Within r2SCAN on r2SCAN+rVV10 geometries, an N atom (in C12H34N4Zr; bonded to H, 2 C and Zr) of reacted Zr(NEtMe)4 (turned into C12H34N4Zr (with H2 from the slab, on O)) on amorphous SiO2 surface with OH at an areal density of 4.1 nm⁻² (adsorption density 0.69 nm⁻²) (remark: one small patch, and a learned potential made the glass; the surface is metastable, as it has a lower form; other products may be lower) is found to have an initial-state Bader charge of N (no core hole) of -1.17 e, a q_Bader(N) with the core hole (hole charge included) of -1.16 e and a gain in QTAIM electron population of the adsorbate due to the core hole (exaggerates the charge transfer) of 0.06.
The reaction Si-H* + GaMe3 → Si-GaMe2* + CH4 (ligand exchange on a hydrogen-ended surface) on H-saturated Si(100)-(2×1) dimer surface, one H per dimer atom (1.18 nm² supercell) was studied in RPBE//r2SCAN+rVV10 (remark: not checked against measurements), where its E_ads before reaction (negative = bound) equals 0.28 eV, its E(separated products) − E(separated reactants) equals -0.63 eV, its product-complex energy relative to the separated reactants (products adsorbed, not yet desorbed) equals -0.40 eV and its desorption energy of the gaseous product equals -0.23 eV.
An O atom (bonded to 2 In and 1 Zn; 3.76 Å from the defect) at interstitial H (charge +1; as a hydroxyl; nearest metals In at 2.5 Å, Zn at 2.6 Å, In at 2.6 Å, Zn at 2.7 Å and Ga at 2.9 Å) in amorphous InGaZnO4 of low density (5.53 g/cm³) was studied in HSE06 on r2SCAN geometries (remark: such values missed their lab check; a learned potential made the glass; includes a lasting rearrangement of the glass), where its nuclear quadrupole coupling constant C_Q of ¹⁷O equals 5.29 MHz.
Within RPBE//rev-vdW-DF2, the Rh(CH3)(PF3)2* fragmentation step giving Rh(PF3)2* + CH3* on an Rh(111) slab (remark: this method puts whole depositions too far uphill) is found to have a ΔE_rxn (species adsorbed separately) of -0.09 eV.
Within harmonic transition-state theory on rev-vdW-DF2, CH3C(C)C(C)CH3* dissociation to CH3C(C)C(C)CH2* + H* at the (10-11) surface of ruthenium (remark: this method missed its lab check on barriers) is found to have a log10 k_fwd (s⁻¹) at 200 °C of 4.7, a log10 k_fwd (s⁻¹) at 300 °C of 6.1, a log10 k_fwd (s⁻¹) at 400 °C of 7.0 and a log10 of the reverse rate constant in s⁻¹ at 300 °C, per site at unit coverages of 6.1.
Within PBEsol, rutile TiO2 with 1 Nd for Ti and 1 interstitial H in 8 formula units (lowest arrangement found, stress-free, space group P1, the ideal rutile cell's axes a ≤ b, single domain at 0 K and fixed strain) (remark: the same calculation in r2SCAN+rVV10 missed its lab check; the rutile cell is partly reconstructed; the cell is polar, so this may be a frozen ferroelectric's response; undoped rutile TiO2 comes out much too soft) is found to have a large-signal ε_r (E ∥ c, ±1 MV/cm) of 55.9, a dielectric polarization induced by a c-axis bias of 1 MV/cm of the stiffer polarity of 4.82 μC cm⁻², a charged energy density at 1 MV/cm along c, in the less polarisable sense of 2.38 J/cm³, a field-induced polarization at 1 MV/cm along c (softer field polarity) of 4.90 μC cm⁻² and an ESD at 1 MV/cm (along c, softer polarity) of 2.43 J/cm³.
Within rev-vdW-DF2//r2SCAN+rVV10, the reaction NH3(g) → N(surface) + 3/2 H2(g) on clean Ir(111) surface after uptake of 11.8 N atoms/nm² (0.76 nm² supercell) (remark: r2SCAN+rVV10 missed its lab check) is found to have a mean energy of reaction for building up this coverage from zero of 1.37 eV.
A C atom (in C8H24N4Ta; bonded to 3 H and N; one of 8 alike) of reacted Ta(NMe2)5 (split into C8H24N4Ta (on Mo and O) and C2H6N (on Mo)) on Mo(110), with half a layer of O in threefold hollows (2×1) (coverage 0.89 per nm²) was studied in RPBE ΔSCF on r2SCAN+rVV10 geometries (remark: not checked against measurements; other products may be lower), where its C 1s core-electron binding energy shift ΔCEBE relative to C with 3 H and N as bonded neighbours in Ta(NMe2)5 vapour, after adding the work function of the surface without the adsorbate equals -0.49 eV.
Within transition-state theory on optB88-vdW//r2SCAN+rVV10, the reaction [C5H7O2]* + Ru(PhEt)(Et-chd) → [C5H7O2]Ru(PhEt)* + Et-chd (Ru(PhEt)(Et-chd) = (1-ethyl-1,4-cyclohexadiene)(ethylbenzene)ruthenium) at a full inhibitor layer of acetylacetone (enol) (bound by Hacac → C5H7O2* + ½ H2; 3.4 per nm²), less one molecule per cell, on bare TiN(100) surface (in-plane cell area 1.78 nm², pressure of the gas 10 Pa) (remark: not checked against measurements; a higher saddle may lie on the way; a spectator ligand has slipped on or left its metal; from a constrained structure, not a true saddle; its electronic state is in doubt; with estimated vibrations) is found to have a log10(net TOF / s⁻¹) at 150 °C, without competing reactions of -18.1, a log10(net TOF / s⁻¹) at 250 °C, without competing reactions of -14.8 and a log10(net TOF / s⁻¹) at 350 °C, without competing reactions of -12.6.
Within HSE06 + one-dimensional multiphonon theory, Vac(Hf) in monoclinic HfO2 (spin magnetic moments of 0 and 1 μB in charge states 0 and -1, respectively) (remark: a lower electronic state was found; the carrier changes its orbital on the way; one vibration describes it poorly; the host also self-traps holes; other routes probably dominate; such values missed their lab check badly, and real capture can be far faster) is found to have a hole-capture cross section of the -1 charge state at 300 K, direct multiphonon process of 3.6e-15 cm², a hole-capture cross section of the -1 charge state at 150 K, direct multiphonon process of 4.6e-15 cm², a hole-capture cross section of the -1 charge state at 450 K, direct multiphonon process of 3.2e-15 cm², a C_p (300 K, direct multiphonon capture, defect charge q = -1 before capture) of 2.4e-08 cm³/s and a thermal activation energy of σ_p near 300 K, hole capture by the defect in charge state -1 of -0.01 eV.
Within optB88-vdW//rev-vdW-DF2, the reaction Co(CH3CH(CH3)NCHCHNC(CH3)CH3)(iPr-dad)* → Co(iPr-dad)* + CH3CH(CH3)NCHCHNC(CH3)CH3* on Al/Co-terminated CoAl(110) (iPr-dad: 1,4-diisopropyl-1,4-diazabutadiene) (remark: the same calculation in rev-vdW-DF2 missed its lab check; the program warned about an electronic state; the barrier may be far too high, as the path may not begin at the reactant's lowest pose) is found to have an activation energy from the adsorbed reactant of 1.37 eV.
An In atom (bonded to 4 O at 2.03 to 2.17 Å; 4.4 Å into the amorphous In3GaZn2O8 from the interface) in a stack of bilayer of a-Al2O3 on top of a-In3GaZn2O8 was studied in HSE06 ΔSCF (remark: atoms' shifts narrowly missed their lab check; one small model of the interface), where its ΔE_B(In 3d) referenced to the average line position inside the a-In3GaZn2O8 layer equals 0.65 eV.
Within RPBE//PBE0-D3(BJ), the gas-phase reaction cyclo[CH(CH(CH3)2)CH2CH2CH(CH3)CH2CH2] → cyclo[CH(CH(CH3)2)CH2CH2CH(CH3)CHCH] + H2 (remark: not checked against measurements) is found to have a reaction enthalpy Δ_rH at T = 298 K of 86.7 kJ/mol.
Within HISS, oxygen-vacancy–nitrogen complex near the interface of an amorphous HfO2 film on amorphous InGa3Zn2O8 (a-InGa3Zn2O8 side of interface 1, d = 6.3 Å) (remark: one site in one model; the same calculation in HSE06 missed its lab check) is found to have a thermodynamic transition level ε(+1/0) relative to the valence band maximum of amorphous InGa3Zn2O8 of 2.01 eV and a thermodynamic transition level ε(0/-1) relative to the valence band maximum of amorphous InGa3Zn2O8 of 2.33 eV.
O on S's site in free-standing monolayer 1T-ZrS2 was studied in rev-vdW-DF2 (remark: a lower bound, as the guest's own compounds aren't counted; not checked against measurements), where its E_f (q = 0, Zr-rich, μ_O from O2 gas) equals -4.87 eV and its E_f (q = 0, S-rich, μ_O from O2 gas) equals -2.52 eV.
Brittle cleavage along a (0001) sheet of Mo solutes occupying Co lattice sites in Co (P6_3/mmc) (molybdenum sheet concentration 4.78/nm², equivalent to 1 in every 4 primitive planar cells, neutral supercell, split at an interlayer distance of 1.98 Å) was studied in r2SCAN on rescaled PBEsol geometries (remark: not checked against measurements), where its change in rigid work of separation per Mo atom relative to the pure crystal equals 0.01 eV, its maximum traction under rigid separation (estimated at the PBEsol peak-traction opening) equals 33.6 GPa and its peak traction change Δσ_max/σ_max,0 relative to the pure crystal (estimated at the PBEsol peak opening) equals -3.3 %.
Within HSE06, Bi on Ga's site in free-standing monolayer GaS (remark: not checked against measurements) is found to have an E_form of the neutral defect relative to elemental solid Bi and solid Ga of 2.71 eV.
Within PBE0-D3(BJ)//ωB97X-D3(BJ), the dissociative attachment of a free electron to YCl3(NH3) (gas phase, products YCl2(NH3)⁻ and Cl) (remark: not checked against measurements) is found to have a reaction threshold energy from thermochemistry at 0 K of 4.77 eV.
Within r2SCAN+rVV10, charge-compensated B-doped tetragonal ZrO2 (P42/nmc) with B on 6.25% of cation sites and vacancies on 1.56% of O sites (fully relaxed Zr30B2O63 supercell, one special quasi-random structure) (remark: not checked against measurements; the tetragonal cell is distorted, and is tetragonal only on average) is found to have a mean high-frequency relative permittivity of 4.92.
The reaction Mo(CO)6 → Mo(CO)5* + CO at a full inhibitor layer of pivalic acid (bound by tBuCOOH + NH2* → C5H9O2* + NH3; 3.4 per nm²), less one molecule per cell, on amorphous Si3N4 with 4.3×10¹⁴ cm⁻² NH2 and 4.3×10¹⁴ cm⁻² NH (in-plane cell area 1.16 nm², pressure of the gas 10 Pa) was studied in transition-state theory on optB88-vdW//r2SCAN+rVV10 (remark: not checked against measurements; its edge-sharing tetrahedra may be unusually reactive; one patch of a glass that a learned potential made; the slab has a lower form; with estimated vibrations), where its decadic logarithm of the rate coefficient in s⁻¹ for reaction out of the adsorbed state at 250 °C equals -4.6.
Within r2SCAN, an O atom (bonded to 2 Ga and 1 Zn; 3.69 Å from the defect) at an O vacancy (charge 0; the missing O was bonded to 2 Ga and 1 Zn; nearest metals Ga at 1.6 Å, Ga at 1.8 Å, Zn at 2.5 Å, Ga at 3.0 Å and Ga at 3.3 Å) in amorphous oxide of Ga and Zn in the atomic ratio 5:1 (remark: such values missed their lab check; a learned potential made the glass) is found to have a nuclear quadrupole coupling constant C_Q of ¹⁷O of 5.35 MHz and an electric field gradient asymmetry parameter of 0.39.
Within transition-state theory on ωB97M-V//r2SCAN+rVV10, chlorotrimethylsilane adsorbed on amorphous Al2O3 with 7.2 OH per nm² (1.11 nm² cell) (remark: not checked against measurements; one patch of a glass that a learned potential made; the slab has a lower form) is found to have a k_B T² d ln k_des/dT for molecular desorption at 250 °C of 0.64 eV, a log10 of the molecular desorption rate constant in s⁻¹ at 150 °C of 8.8, a log10 of the molecular desorption rate constant in s⁻¹ at 250 °C of 10.3, a log10 of the molecular desorption rate constant in s⁻¹ at 350 °C of 11.3 and a log10 of the molecular desorption rate constant in s⁻¹ at 450 °C of 12.0.
The reaction triazole → C2H3N3* (with its ring open; triazole = 1,2,4-triazole) on bare W(110) (1.13 nm² cell, gas at 10 Pa) was studied in transition-state theory on r2SCAN+rVV10 (remark: this method missed its lab check on sticking probabilities; with estimated vibrations), where its log10(A / s⁻¹) for the reaction from the adsorbed state at 250 °C equals 14.5 and its decadic logarithm of the rate coefficient in s⁻¹ for reaction out of the adsorbed state at 250 °C equals 11.2.
Within r2SCAN+rVV10, the short-circuited Al/KNbO3/Al heterostructure (tetragonal P4mm film, all layers (001)-oriented) (17 cation planes thick, ending in KO, fcc Al strained to fit the film, abrupt single-domain model) (remark: the same calculation in HSE06 missed its lab check; an electrode reconstructed; sensitive to the k-mesh; carriers spilled into the film in r2SCAN+rVV10, so barriers and fields reflect a pinned band edge, not the interface) is found to have an electron injection barrier at the electrode from which the polarization points away of -0.17 eV, a Φ_n (P pointing toward the interface) of -0.42 eV, a hole Schottky barrier height with polarization pointing away from the interface of 2.14 eV and a depth of the valence-band maximum below the electrode Fermi level (P toward the interface) of 2.39 eV.